Computed values

Calculations on Ba2MgS2I2 (I4/mmm) with r2SCAN yield a hole effective mass (harmonic mean over directions) of 0.876 mₑ.
With GLLB-SC, we obtain for Ca2OTe (P4/nmm) a hole effective mass (harmonic mean over directions) of 0.902 mₑ.
With GFN1-xTB (tight binding), we obtain for B3N2P (C222) a hole effective mass (harmonic mean over directions) of 0.536 mₑ, a Voigt–Reuss–Hill shear modulus of 223.8 GPa, a VRH-averaged elastic modulus E of 527.1 GPa, a Poisson's ratio (Hill) of 0.178 and a HV (empirical estimate) of 33.80 GPa.
With r2SCAN+D3(BJ)-ATM, we obtain for RbMgAs3O6 (R3) a hole effective mass (harmonic mean over directions) of 2.046 mₑ.
Calculations on CdSn2I3Br3 (Cm) with rVV10 yield a hole effective mass (harmonic mean over directions) of 0.710 mₑ, a Voigt–Reuss–Hill shear modulus of 7.73 GPa, a VRH-averaged elastic modulus E of 20.34 GPa, a Γ-point frequency of the computational cell's topmost phonon branch of 138.8 cm-1 and a Poisson's ratio (Hill) of 0.316.
With MVS, we obtain for CsScGeBr3Cl3 (P1) (remark: doubtful) a hole effective mass (harmonic mean over directions) of 7.189 mₑ.
With r2SCAN, we obtain for RbAu3S2 (P-3m1) a hole effective mass (harmonic mean over directions) of 0.496 mₑ.
Calculations on Mg3Al2Se6 (R3) with rSCAN yield a hole effective mass (harmonic mean over directions) of 1.562 mₑ.
With r2SCAN, we obtain for ordered In0.4Sc0.4Al0.2N (R3m) a hole effective mass (harmonic mean over directions) of 0.584 mₑ.
With LDA, we obtain for BGa3Al4N8 (P3m1) a hole effective mass (harmonic mean over directions) of 0.697 mₑ.
With LDA, we obtain for KInSiGeO6 (C2) (remark: doubtful) a hole effective mass (harmonic mean over directions) of 3.101 mₑ.
With SG4, we obtain for KGaH2 (Cmcm) (remark: doubtful) a hole effective mass (harmonic mean over directions) of 0.292 mₑ.
With r2SCAN-L, we obtain for SrYAgSe3 (Cmcm) a hole effective mass (harmonic mean over directions) of 0.498 mₑ.
With r2SCAN, we obtain for NaLaLi2Cl6 (R3) (remark: doubtful) a hole effective mass (harmonic mean over directions) of 1.962 mₑ.
Calculations on ordered AlAs0.25P0.75 (Pmm2) with PBEsol (remark: doubtful) yield a hole effective mass (harmonic mean over directions) of 0.332 mₑ.
With HSE12s, we obtain for Y3Sc2In2N7 (I4/mmm) (remark: doubtful) a hole effective mass (harmonic mean over directions) of 0.399 mₑ.